First-principles data

Calculations on one impact of a neutral 25 eV Ne atom on p(2×2)-reconstructed Si(100) (initially bare, buckled dimers) after an uptake of 13.5 F atoms nm⁻² (incident along the normal, aimed at a point 0.1 Å from the highest Si atom, on a line that passes 1.30 Å from F 0.8 Å above the top and 1.50 Å from F 0.6 Å above the top, slab at 0 K) with r2SCAN+rVV10 on r2SCAN geometries (remark: not checked against measurements; one trajectory, not a mean) yield a net impact-induced energy change after slab relaxation, counting departed species at rest and taking the unimpacted slab plus free projectile as zero of 3.39 eV.
Calculations on one impact of a neutral 25 eV Xe atom on monoclinic HfO2(-111) after fluorination to a coverage of 18.3 F/nm² (incident along the normal, on a line that passes 1.14 Å from F 1.0 Å above the top and 1.30 Å from Hf 0.5 Å below the top, slab at 0 K) with PBEsol on r2SCAN geometries (remark: not checked against measurements; one trajectory, not a mean; too near zero to tell its sign) yield a net impact-induced energy change after slab relaxation, counting departed species at rest and taking the unimpacted slab plus free projectile as zero of 0.01 eV.